DFT-PBE predicts that TmPdIn (P-62m) has a rigidity modulus of 27.2 GPa and an elastic modulus of 74 GPa.

r²SCAN+rVV10 predicts that Cl₈Mn₃ (C2/m, no. 12) has a magnetization M of 0.00 μB per atom.

DFT-r2SCAN gives As₂BaNi (Pmma, no. 51) a ρ of 5.48 g/cm³, an energy above the convex hull of competing phases of 72 meV per atom and a cohesive energy of 3.88 eV/atom.

DFT-PBE gives BaCuNdSe₃ (Cmcm, no. 63) a formation energy per atom of -1.58 eV/atom.